- (101) surface of α-cristobalite SiO2 with 4.9 Q³ silanols/nm², band of the Si-O stretch of O bonded to Hf and Si (mixed with the antisymmetric Hf-O stretch of O bonded to Hf and Si; the lower in wavenumber of 2 such; one mode per cell) at the reacting site after the step Hf-O-H* + SiMe3(NMe2) → Hf-O-SiMe3* + HNMe2 (earlier: HfCl4 binds at O-H and loses Cl as HCl, then H2O replaces the grafted group's Cl with OH, releasing HCl (three times)), 1.6 nm² cell: r²SCAN+rVV10 (remark: the product may have lower forms) mean bond length ⟨r⟩ of the stretching bonds 1.653 Å, Cartesian force constant of the bonded pair projected onto the bond axis 21.1 eV/Å², relative contribution of the named vibration to the band 63 %
- Si(001)-(2×1) surface covered with adsorbed chlorine, band of the Ge-Si stretch of Si bonded to three Cl and Ge (mixed with the symmetric Si-Cl stretch of Cl bonded to Si; skeletal bend at Si bonded to three Cl and Ge; one mode per cell) at the reacting site after the step SiCl2(g) + Cl* → SiCl3* (at a surface Ge atom next to Ge), 2.4 nm² cell: r²SCAN+rVV10 (remark: the product may have lower forms) mean bond length ⟨r⟩ of the stretching bonds 2.389 Å, Cartesian force constant of the bonded pair projected onto the bond axis 8.5 eV/Å², relative contribution of the named vibration to the band 41 %